Task: estimate the r²SCAN+rVV10 result for a (1 0 0)-oriented Cu2SiTe4Zn surface in I-42m (remark: a learned potential puts a cut that couldn't be used 0.05 J/m² lower).
Answer: IE (semilocal DFT) 5.53 eV and semi-local DFT electron affinity (EA) 4.90 eV

Task: estimate the DFT-r2SCAN result for a (1 1 0)-oriented pseudobrookite-type O5Sc2Ti surface.
Answer: IE (semilocal DFT) 6.69 eV and semi-local DFT electron affinity (EA) 3.07 eV